DFT results

diffusion of the Co self-interstitial along the coincidence interface of Si-terminated CoSi2(111) with Ti(0001), matched at 7:12 surface cells, rotated by 10.9°, Ti strained by -2.2% and -2.2% by RPBE (remark: the same calculation in r2SCAN missed its lab check; an idealized interface; the defect probably lies lower away from the interface; not relaxed in its magnetic state; the interface was relaxed in a higher electronic state) -> segregation energy of the defect from the CoSi$_2$ lattice interior (negative = trapped at the boundary) 0.00 eV
H-terminated Si(100)-(2×1) (one H per dimer atom), N atom (in C4H13N2Si; bonded to 2 C and Si; one of 2 alike) of the adsorbed product of the step Si-H* + SiH(NMe2)3 → Si-SiH(NMe2)2* + HNMe2, areal coverage of 0.85 per square nanometer by HSE06 ΔSCF on r2SCAN+rVV10 geometries (remark: not checked against measurements; the product may have lower forms) -> N 1s XPS chemical shift vs. gas-phase SiH[N(CH3)2]3 (N bonded to 2 C and Si) -0.90 eV
amorphous oxide of Ga and Zn in the atomic ratio 1:5, Zn atom (neighbours O at 1.90, 1.95 and 2.00 Å; nearest metal Zn at 2.85 Å; 2.21 Å from the defect) at an O vacancy (charge +1; the missing O was bonded to 2 Ga and 1 Zn; nearest metals Ga at 1.6 Å, Ga at 1.9 Å, Zn at 2.2 Å, Zn at 3.0 Å and Zn at 3.4 Å) by HSE06 on r2SCAN geometries (remark: a learned potential made the glass; the structure isn't a minimum in HSE06; this form is never the stable one in HSE06) -> integrated s spin density within the atom's PAW sphere 0.000 electrons, α minus β p-electron population in the atom's PAW sphere 0.005 electrons, d-orbital spin population in the atom's PAW sphere 0.006 electrons
initially unpassivated aluminum (110) surface with iodine adsorbed to an areal density of 6.7 atoms/nm², 0.90 nm² slab cell by r2SCAN+rVV10 -> Bader charge state (average net charge) of newly added I attached to 1 Al -0.68 e, d_I-Al (avg.), added I bound to 1 Al 2.560 Å
amorphous Al$_2$O$_3$ with 7.2 OH/nm², reaction O-[C3H9Si]* + MoO2Cl2 → O-MoOCl2(O[C3H9Si])* at a full inhibitor layer of hexamethyldisilazane (bound by SiMe3(NHSiMe3) + H* → SiC3H9* + SiC3H11N; 2.7 per nm²), cell footprint 1.11 nm², gas pressure set to 10 Pa by transition-state theory on HSE06-D3(BJ)//r2SCAN+rVV10 (remark: not checked against measurements; one patch of a glass that a learned potential made; the slab has a lower form; with estimated vibrations) -> base-10 logarithm of the unimolecular rate constant from the adsorbed state in s⁻¹ at 400 °C 1.6
gas-phase dissociative ionization e⁻ + SbH2(SMe) → SbH2 + SMe⁺ + 2 e⁻ by ωB97M-V//ωB97X-D3(BJ) (remark: not checked against measurements) -> thermodynamic threshold energy at 0 K 11.53 eV
C dangling bond (backed by three Si, a C adatom over a second-layer C) near the interface of SiO2 on the polar faces of 4H-SiC (model 2), depth 0.4 Å from interface 1 into amorphous SiO$_2$, 4H-SiC Si face (0001) by r²SCAN (remark: one site in one model; the same calculation in HSE06 missed its lab check) -> U_eff (q = 0) 0.89 eV
Sc-doped monoclinic HfO$_2$ (P21/c) with Sc on 6.25% of cation sites and charge-compensating vacancies on 1.56% of O sites, in-plane cell vectors of the polar phase's (001) plane scaled by -3% biaxial strain, own orientation of lowest energy, one special quasi-random Hf$_{30}$Sc$_2$O$_{63}$ cell by r²SCAN (remark: not checked against measurements) -> tr(ε^S)/3 (static, relative) 16.4, clamped out-of-plane static dielectric constant with the long axis normal to the film and the 2-fold axis in-plane 14.6, average high-frequency dielectric constant ε$_∞$ 4.56, smallest principal value of ε$_r$^S (static) 14.1, ε$_2$^S (static, ε$_1$^S ≤ ε$_2$^S ≤ ε$_3$^S, principal values) 17.2, highest principal component of the static clamped-strain permittivity 18.0
clean W(110), 1-hexyne adsorbed, cell footprint 1.13 nm², gas pressure set to 10 Pa by transition-state theory on optB88-vdW//r2SCAN+rVV10 (remark: not checked against measurements) -> common logarithm of the fraction of sites occupied by the intact molecule at equilibrium at 250 °C, disregarding reactions 0.0
3R-MoS2 [R3m], interstitial Ni by r2SCAN+rVV10 with HSE06 band edges (remark: a lower state may be missing; a further charge may be stable) -> highest stable defect charge state 1 e, lowest stable charge state 0.00 e
Al3Sc [Pm-3m], Al migration by the vacancy mechanism, self-diffusion by r²SCAN (remark: not checked against measurements; activation energies built on it missed their lab check) -> E$_m$ (3D) 1.05 eV
regular Hf-O bond near the interface of orthorhombic Hf0.5Zr0.5O2(100) on amorphous SiO2, 0.2 Å into the orthorhombic Hf0.5Zr0.5O2 from interface 1, total charge 0, reaction: among the atoms of Hf-O + H2O, a step that breaks Hf-O, O-Si and O-H and forms O-H by RPBE + transition-state theory with a kT/h prefactor (remark: one path at one site in one model; a more direct path may be much lower; not checked against measurements) -> order of magnitude, log10(k/s⁻¹), of the forward rate with zero-point vibrational energy correction at 125 °C 2.8, order of magnitude, log10(k/s⁻¹), of the forward rate with zero-point vibrational energy correction at 400 °C 7.2, log10 of the ZPE-corrected reverse rate constant in s⁻¹ at 125 °C 4.3, log10 of the ZPE-corrected reverse rate constant in s⁻¹ at 400 °C 8.0
Al3Y [P63/mmc], Y on Al's site by PBEsol + dilute-defect thermodynamics (remark: not checked against measurements) -> low-temperature effective formation energy at exact stoichiometry 2.50 eV
gas-phase reaction [LuI3]2 → 2 LuI3 by a collision-limit estimate on ωB97M-V//PBE0-D3(BJ) (remark: not checked against measurements) -> common logarithm of an upper bound on the high-pressure-limit rate constant in s⁻¹ at 200 °C -3.3, common logarithm of an upper bound on the high-pressure-limit rate constant in s⁻¹ at 300 °C 0.7, common logarithm of an upper bound on the high-pressure-limit rate constant in s⁻¹ at 400 °C 3.5
+2 charge state of the peroxide created when holes self-trap in an amorphous InGaZnO$_4$ model cooled at 3 K/ps, in a few-Å radius around a VBM O site, initial first shell: 1 Ga at 1.82 Å and 3 Zn at 1.98, 2.02, 2.11 Å by DD-PBE0 (remark: a learned potential made the glass; not checked against measurements, and a related check on crystals missed; one site in one model) -> (0/2+) CTL below the CBM 2.06 eV, (0/2+) CTL above the VBM 1.45 eV
CH$_2$OH* on N(CH$_3$)$_2$-precovered Mo(110), 4.5 N(CH$_3$)$_2$ nm⁻², slab cell with a surface area of 1.12 nm² by r2SCAN+rVV10//rev-vdW-DF2 (remark: the same calculation in rev-vdW-DF2 missed its lab check on clean surfaces; the layer rearranges into a higher form than its reference, and a lower one may exist) -> formation energy (gas-phase references: CH$_4$, H$_2$O, H$_2$) 1.14 eV, adsorption energy penalty vs. the clean surface (positive = weaker binding) 0.68 eV